HSE06 under pressure (with r²SCAN's cells and pressures) gives orthorhombic barium vanadium nitride (BaVN2) [Cmce] a HSE06 minimum direct gap deformation potential dE_g^dir/d ln V of 0.67 eV.
r²SCAN+rVV10 gives cubic calcium molybdenum oxide (Ca6MoO8) [Fm-3m] a net magnetic moment μ of 0.0 μ_B/atom.
r2SCAN meta-GGA predicts that orthorhombic silver zinc indium telluride (AgZnInTe3) [C222] has a density of 5.78 g cm⁻³, an energy relative to competing phases of 15 meV per atom and a cohesive energy Ec of 2.68 eV atom⁻¹.
r²SCAN+rVV10 predicts that tetragonal In2TeS2 [I41md] has a ΔHf of -0.6 eV atom⁻¹.